Calculated properties

RPBE on rescaled r2SCAN geometries gives boron trapped by the molybdenum vacancy in Al1 Mo3 (space group Pm-3n) (B next to 11 Mo and 1 Al, one Al atom moved from its own site to a site of Mo) (remark: not checked against measurements) an interstitial B–vacancy binding energy without zero-point correction (positive = attractive) of 2.87 eV and an E_b(B–vacancy) for interstitial B (positive = bound, incl. r²SCAN ZPE) of 2.94 eV.

PBEsol on rescaled r2SCAN geometries predicts that boron trapped by the iridium vacancy in iridium oxide (IrO2) (space group P4_2/mnm) (B next to 3 O) (remark: not checked against measurements) has an interstitial B–vacancy binding energy without zero-point correction (positive = attractive) of 4.57 eV and an E_b(B–vacancy) for interstitial B (positive = bound, incl. r²SCAN ZPE) of 4.56 eV.